First-principles data

compound; space group; system; functional; remark; formation energy [eV per atom]
La2VAsO8; I-4m2; -; HSE06; -; -2.87
GaAl3Ca2B4O14; #146; -; r2SCAN; -; -2.98
Ag3Pt2Hf3; #189; -; r2SCAN; -; -0.56
Zn2Hg2CdTe5; #119; -; PBEsol; -; -0.28
TaV3Fe4P4; Pm; -; PBEsol; -; -0.93
Au2SbF8; #12; 2D sheet, layer count 1; rev-vdW-DF2; -; -1.45
monoclinic BiBa2SbO6; -; -; r2SCAN; -; -2.24
BeCd3Te4; P-43m; -; HSE06; -; -0.53
Pt2NbHfGe2; #31; -; HSE06; doubtful: it includes the strain energy of another functional's geometry; -0.88
GaZn3Y3La; #160; -; r²SCAN+SOC; doubtful: it includes the strain energy of another functional's geometry; -0.44
SnSr2I6; #12; -; SevenNet-l3i5+D3(BJ) (machine-learned potential); -; -1.61
NbMoWSe6; Cm; -; optB88-vdW; doubtful: it includes the strain energy of another functional's geometry; -0.68